r2SCAN gives Sr2N (R-3m) (+2.4% uniaxial strain parallel to [0001]) a computed band gap of 0.00 eV.

PBE predicts that Ta2Zr2CN3 (P4/mmm) (pressurized to 8 GPa) has a computed band gap of 0.00 eV.